Computed values

Task: estimate the r²SCAN+rVV10 result for CsCuHgSe$_2$ [Cmme, orthorhombic].
Answer: Cs-site V$_{zz}$ 2.71 ×10²¹ V/m², Cs-site field-gradient asymmetry parameter 0.26, magnitude of C$_Q$(Cs) 0.224 MHz, highest ν$_{NQR}$(Cs) 0.048 MHz, Cu-site V$_{zz}$ -9.78 ×10²¹ V/m² and Cu-site field-gradient asymmetry parameter 0.29